At the mBJ level, ordered PbHf$_{0.5}$Ti$_{0.5}$O$_{3}$ [No. 44] shows a mean electron mass of 1.21 electron masses.